Q: What does r2SCAN give for a (112)-oriented surface of tetragonal Cl1 K2 Nb1 O3 [I4mm]?
A: The surface energy σ is 0.6 J m-2.

Task: estimate the r2SCAN result for Ru2HfGe [Fm-3m].
Answer: mean atomic volume 15 Å3/atom